Calculated properties

[DFT (PBEsol)] PbNiH6 (No. 166): volume per atom = 8.7 Å3/atom
[DFT (r2SCAN)] Al2B4As3PSb2 (No. 8), uniaxial strain ∥ [010]: +3%: volume per atom = 18.2 Å3/atom